First-principles data

## gallium (Ga) in Cmce, (110) surface plane, outermost layer Ga, subsurface Ga
r²SCAN results
work function φ: 4.44 eV
observed: Ga (Cmce): work function = 4.2 eV (metallic)